Computed values

With rev-vdW-DF2, we obtain for TiIr₄Ge₃ (space group No. 139) a calculated band gap of 0.0 eV.

Calculations on Mn₃PtNi₄ (space group No. 139) with SevenNet-0 (machine-learned potential) (remark: doubtful: it relaxed to a cell whose proportions differ from the given one's by over 8%) yield a bulk modulus of 156 GPa.

With DFT-r2SCAN, we obtain for Na4TeO5 (space group I4) a mean electron effective mass of 0.51 electron masses.

With WC, we obtain for V4GaGe (space group P4/mmm) a reflectance at 589 nm of 55.56 %, a refractive index at 589 nm of 4.231, an extinction coefficient at 589 nm of 3.273, a refractive index at 193 nm of 1.595 and an extinction coefficient at 193 nm of 2.524.

With PET-OMat-S (machine-learned potential), we obtain for TaTi₃Al₈ (space group No. 8) a bulk modulus of 112 GPa.

Calculations on TaRu₃ (space group No. 221) (on the lattice of VRu3) with MS-PBEl yield a density of states within about 0.2 eV of the Fermi level of 0.963 states/eV per atom and a mean Fermi velocity of 5.460 10⁵ m/s.

With r2SCAN+rVV10, we obtain for InGaSSe (space group No. 160) (-1.6% biaxial strain in the (0001) plane) a calculated band gap of 1.5 eV.

Calculations on CuMn2Se4 (space group Fd-3m) (spins parallel) with DFT-HSE06 yield a net magnetic moment of 1.0 μB per atom.

With DFT-PBEsol, we obtain for Au3AgIn3Sn2 (space group C2221) a density of states within about 0.4 eV of the Fermi level of 0.362 states/eV per atom.

Calculations on Cs₂AlGaC₄O₁₂ (space group No. 2) with DFT-PBEsol yield a volume of 13 Å³ per atom.

With mBJ, we obtain for Cs₂Sr₂PAs (space group No. 99) a mean electron effective mass of 0.33 electron masses.

With DFT (LDA), we obtain for NbMnIn (space group No. 194) a Poisson's ratio (Hill average) of 0.350, a longitudinal speed of sound in a polycrystal of 4.952 km/s, a transverse speed of sound in a polycrystal of 2.377 km/s and an elastic Debye temperature of 316.3 K.

Calculations on NaBe4Bi3 (space group R-3m) with SevenNet-l3i5 (machine-learned potential) (remark: doubtful: it relaxed to a cell whose proportions differ from the given one's by over 8%) yield an elastic constant C44 of 8.48 GPa, a Poisson's ratio (Hill average) of 0.380, a longitudinal speed of sound in a polycrystal of 2.896 km/s, a transverse speed of sound in a polycrystal of 1.276 km/s and an elastic Debye temperature of 154.5 K.

With DFT-PBEsol, we obtain for BaCaPt (space group No. 129) a volume of 30 Å³ per atom.

Calculations on inverse perovskite Ti₃AlN (-1.5% biaxial strain in the (111) plane) with DFT-r2SCAN yield an energy relative to the unstrained cell of 3.779 meV/atom and a mean in-plane stress, positive in tension of -2.880 GPa.

Calculations on VSn₂S₆ (space group No. 12) with rVV10 yield a formation energy of -0.6 eV per atom.

Calculations on LuZrSbO₆ (space group No. 149) with DFT-r2SCAN yield a volume of 13 Å³ per atom.

Calculations on ScIrCoGe (space group No. 216) (at 20 GPa) with DFT-r2SCAN yield a lattice constant a of 5.950 Å, a density of 11.63 g/cm³, a mean distance to the nearest neighbour of 2.576 Å, a shortest distance from Ge to its first shell of neighbours of 2.576 Å, a longest distance from Ge to its first shell of neighbours of 2.576 Å and a change in volume of -8.800 %.

Calculations on Cd₂Sn₄Se₅Te (space group No. 156) (on the lattice of Pb2Sn4Se5Te) with DFT-PBEsol yield a density of states within about 0.4 eV of the Fermi level of 0.117 states/eV per atom.

Calculations on LuCoGe₃ (space group No. 107) with LDA (VWN) yield a density of states within about 0.2 eV of the Fermi level of 0.293 states/eV per atom.

With DFT-r2SCAN, we obtain for KRb₅Ag₂Br₄ (space group No. 12) (-1.5% uniaxial strain along [100]) a calculated smallest direct gap of 2.224 eV.

Calculations on Sn3Cl8 (space group P21/c) with rVV10 yield a calculated band gap of 1.6 eV.

With DFT-HSE06, we obtain for BaAl₂ZrO₆ (space group No. 155) (on the lattice of BaAl2TiO6) a mean electron effective mass of 1.51 electron masses.

Calculations on C₅FeS₅ (space group No. 15) with r2SCAN+rVV10 yield a hole mass (harmonic mean over directions) of 2.015 m_e.

Calculations on Cd4Se3Te (space group Cm) (+2.4% biaxial strain in the (100) plane) with DFT-r2SCAN yield a mean electron effective mass of 0.09 electron masses.

With SevenNet-l3i5 (machine-learned potential), we obtain for LaIrBiO6 (space group P-31c) a volume of 15 Å³ per atom.

With mBEEF, we obtain for Zr₃Ta₅Si₈ (space group No. 6) (remark: doubtful: it includes the strain energy of another functional's geometry) a formation energy of -0.5 eV per atom.

With SevenNet-l3i5 (machine-learned potential), we obtain for MoPt7 (space group P-6m2) a formation energy of -0.1 eV per atom.

Calculations on Mg₂Lu₂O₅ (space group No. 194) with RS-DDH yield a calculated band gap of 5.2 eV.

With DFT-HSE06, we obtain for Ca₄FeNi₂C₅ (space group No. 12) (+3% biaxial strain in the (001) plane, other dimensions held) (remark: not the ground state) a density of states within about 0.4 eV of the Fermi level of 0.152 states/eV per atom, a spin polarisation near the Fermi level of -1.31 % and a largest spin moment on one atom of 2.877 μB.

Calculations on RhNi7 (space group Fm-3m) with WC yield a density of states within about 0.2 eV of the Fermi level of 1.665 states/eV per atom, a spin polarisation near the Fermi level of -64.02 % and a largest spin moment on one atom of 0.802 μB.

Calculations on Ca2BiTaO6 (space group C2/m) with MACE-MPA-0 (machine-learned potential) yield a formation energy of -2.7 eV per atom.